compound, symmetry, system, theory, remark, result
rock salt Al0.67Sc0.33N with P on 4.17% of the anion sites, -, "stress-free, one quasi-random Al32Sc16P2N46 cell", DFT (LDA), the same calculation in r2SCAN+rVV10 missed its lab check, energy relative to the wurtzite phase 79.1 meV per formula unit
wurtzite AlN, -, "Ga replacing Al adjacent to Ga replacing Al, charge 0, atom: N with 2 Al at 1.87 Å and 2 Ga at 1.94 to 1.95 Å, 1.9 Å from the defect", DFT-r2SCAN, -, Bader charge of N (ground state) -2.02 e; change in the Bader charge of N (from the perfect crystal) 0.39 e
bare Mo(110), -, "surface Mo atom (bonded to 10 Mo, and to O and S of the adsorbate; 0.1 Å above the adsorbate-free surface's top heavy atom; one of 2 alike) beside reacted SO2 (split into 2 × O (on Mo) and S (on Mo)), coverage 0.89 per nm²", r²SCAN+rVV10, other products may be lower, shortest bond length Mo-Mo 2.65 Å; longest bond length Mo-Mo 3.34 Å; bond length Mo-O (to the adsorbate) 2.06 Å; bond length Mo-S (to the adsorbate) 2.42 Å
subsurface interstitial N under the stepped Ru(10-15) surface, -, "the most weakly bound atom of an adsorbed layer of 4.9 N atoms/nm² (5 per cell), with the others left on the surface, most stable site 2.15 to 4.3 Å deep", rev-vdW-DF2, -, "largest displacement of a host atom (in the cell, from all its N atoms together) 0.42 Å; strain energy of the host lattice (in the cell, from all its N atoms together) 2.40 eV"
"Al(C₂H₅)₃* → Al(C₂H₅)₂* + C₂H₅* on Br-precovered, Al-terminated Al₃Ti(110) (7.1 Br/nm²)", -, 1.4 nm² of surface per periodic cell, harmonic transition-state theory on r²SCAN+rVV10//rev-vdW-DF2, "the same calculation in rev-vdW-DF2 missed its lab check on clean surfaces' barriers; the layer has a lower arrangement that the search missed; the surface itself rearranges; the search may have missed a lower arrangement of the layer; may include a further rebuilding of the surface; only an estimate, as no saddle converged; may be too fast, as any rise to the separated fragments isn't counted", "log10 of the reaction probability per collision from the gas (300 °C, if the layer doesn't block it) -12.5"
"indium zinc oxide (amorphous, 5 In per 1 Zn)", -, "O atom (neighbours In at 2.10 Å (which has 5 O), In at 2.14 Å (5 O), In at 2.19 Å (5 O); 3.18 Å from the defect) at an O vacancy (charge +2; the missing O was bonded to 3 In; nearest metals In at 2.3 Å, In at 2.5 Å, In at 3.2 Å, In at 3.6 Å and In at 3.7 Å), convolved with a 1 eV broadening function, energies calibrated on the observed peak of ZnO", r²SCAN with half a core hole, not checked against measurements; a learned potential made the glass; includes a lasting rearrangement of the glass, peak cross-section of the O K-edge absorption (1st of 5 peaks) 0.73 Mb; peak cross-section of the O K-edge absorption (2nd of 5 peaks) 0.89 Mb; peak cross-section of the O K-edge absorption (3rd of 5 peaks) 0.84 Mb; peak cross-section of the O K-edge absorption (4th of 5 peaks) 0.78 Mb; peak cross-section of the O K-edge absorption (5th of 5 peaks) 0.43 Mb
Al₃Ir, No. 194, "unsupported (0001) film with a thickness of 1.93 nm, made, 15 atomic layers, Al termination on both faces, as-cut d12 = 1.32 Å to the mixed Al/Ir subsurface layer", PBEsol on rescaled r²SCAN geometries, -, density of states at the Fermi level 0.291 states/(eV atom)
In₂O₃ with an amorphous structure, -, "In atom (bonded to 5 O; 2.94 Å from the defect) at an O vacancy holding two H (charge 0; as two H on metals; the missing O was bonded to 4 In; nearest metals In at 2.1 Å, In at 2.2 Å, In at 2.4 Å, In at 2.9 Å and In at 3.9 Å)", DFT-r2SCAN, not checked against measurements; a learned potential made the glass; with the core hole its sign may differ, initial-state In 1s binding-energy shift (relative to its element's mean in the defect-free film) 0.24 eV; initial-state In 1s binding-energy shift (relative to the same atom without the defect) -0.03 eV
amorphous Ga-Zn oxide (Ga:Zn = 1:1), -, O atom (of those within 4 Å) whose 1s level changes most at an O vacancy (charge +2), r²SCAN with a full core hole, such values missed their lab check; a learned potential made the glass; most sites include a lasting rearrangement of the glass, "shift of the onset of the O K-edge absorption (relative to the same atom without the defect, mean over 36 sites) 0.01 eV; shift of the onset of the O K-edge absorption (relative to the same atom without the defect, lowest of 36 sites) -0.98 eV; shift of the onset of the O K-edge absorption (relative to the same atom without the defect, highest of 36 sites) 1.18 eV; scatter (1σ) of the shift of the onset of the O K-edge absorption (over 36 sites) 0.51 eV; shift of the onset of the O K-edge absorption (relative to the same atom without the defect, mean over the 12 sites where it's bonded to 2 Ga and 1 Zn) -0.03 eV; shift of the onset of the O K-edge absorption (relative to the same atom without the defect, mean over the 3 sites where it's bonded to 2 Ga and 2 Zn) 0.32 eV"
[Ir(cyclo-CCHCHCHCH)(CO)₂] adsorbed on the (100) surface of iridium, -, -, rev-vdW-DF2, "an adsorbate's ring lies on the surface, and has nearly left its metal", shortest bond from adsorbate Ir to surface Ir 2.63 Å; shortest bond from adsorbate C to surface Ir 2.02 Å; longest Ir-C bond length within the adsorbate 2.15 Å; longest C-C bond length within the adsorbate 1.52 Å; longest C-O bond length within the adsorbate 1.18 Å
"indium gallium oxide (amorphous, 2 In per 1 Ga)", -, "In atom (bonded to 6 O; 3.34 Å from the defect) at interstitial H (charge -1; as H on metal; nearest metals In at 1.9 Å, In at 1.9 Å, Ga at 2.3 Å, In at 3.2 Å and Ga at 3.3 Å)", DFT-r2SCAN, "such values missed their lab check, which had only other elements; a learned potential made the glass; usually not the lowest form at this charge", quadrupole coupling C_Q of ¹¹⁵In 169 MHz; field-gradient asymmetry η 0.41
amorphous 10:1:1 indium-gallium-zinc oxide, -, "In atom (bonded to 5 O; 3.77 Å from the defect) at interstitial H (charge +1; as a hydroxyl; nearest metals In at 2.6 Å, Ga at 2.7 Å, In at 2.7 Å, In at 3.3 Å and In at 3.4 Å)", DFT-r2SCAN, "such values missed their lab check, which had only other elements; a learned potential made the glass; includes a lasting rearrangement of the glass", quadrupole coupling C_Q of ¹¹⁵In 217 MHz; field-gradient asymmetry η 0.47